Simulation summary

[r2SCAN+rVV10 shifted to the HSE06 gap] K3Np2PuS6 in C2/m: computed blueshift of the absorption onset from the bandgap = 0.29 eV, direct absorption onset at α = 10 μm⁻¹ = 1.67 eV, direct absorption coefficient at 589 nm = 13 per μm, theoretical maximum power conversion efficiency of a 0.5 μm thick solar cell from direct absorption = 23.5 %
[r2SCAN+rVV10 shifted to the HSE06 gap] Sr2TeS in P63/mmc: computed blueshift of the absorption onset from the bandgap = 0.69 eV, direct absorption onset at α = 10 μm⁻¹ = 3.40 eV, direct absorption coefficient at 589 nm = 0.00 per μm, theoretical maximum power conversion efficiency of a 0.5 μm thick solar cell from direct absorption = 2.7 %
[r2SCAN shifted to the HSE06 gap with spin–orbit coupling] Na3YBi2S6 in C2/m: computed blueshift of the absorption onset from the bandgap = 0.28 eV, direct absorption onset at α = 10 μm⁻¹ = 2.55 eV, direct absorption coefficient at 589 nm = 0.00 per μm, theoretical maximum power conversion efficiency of a 0.5 μm thick solar cell from direct absorption = 12.8 %
[r2SCAN shifted to the HSE06 gap] MnMoN2 in Pbcm: computed blueshift of the absorption onset from the bandgap = 0.56 eV, direct absorption onset at α = 10 μm⁻¹ = 2.16 eV, direct absorption coefficient at 589 nm = 8.6 per μm, theoretical maximum power conversion efficiency of a 0.5 μm thick solar cell from direct absorption = 17.9 %